DFT results

- Bi6CdNb3O18 (P1): DFT (r2SCAN) calculated E_g (direct) 0.62 eV, calculated E_gap with SO coupling 0.43 eV
- C30H44P2PtS2 (P-1): r2SCAN+rVV10 m_e* along a 1.6 m_e
- Co9Si4Sm (I4/mcm): DFT (r2SCAN) partial DOS of Sm 5d states at E_F per eV and Sm atom 0.37, partial DOS of Co 3d states at E_F per eV and Co atom 0.35, partial DOS of Si 3p states at E_F per eV and Si atom 0.21
- Ti2SeS3 (Pm): r2SCAN+rVV10 volume 20.0 Å³ per atom
- Ag3AlBa2Sn4 (P-4m2): DFT (r2SCAN) d_NN(Ag–Sn) 2.78 Å, d_NN(Al–Sn) 2.84 Å, d_NN(Ba–Sn) 3.60 Å
- La3Ag4Au4 (Immm): DFT (r2SCAN) enthalpy of formation -0.55 eV atom⁻¹
- Fe4Mg3Mo6O24 (P-1): r2SCAN+U shifted to the HSE06 gap refractive index in the long-wavelength limit 2.17, high-frequency dielectric constant 4.70, optical constant n at 589 nm 2.36, static electronic birefringence 0.092, birefringence (λ = 589 nm) 0.160, threshold energy for direct absorption of 1 per micrometer 1.99 eV
- COSc6Sn2 (Fm-3m): DFT (r2SCAN) absorptive part of the interband relative permittivity at 3 eV 16, absorptive part of the interband relative permittivity at 5 eV 9.1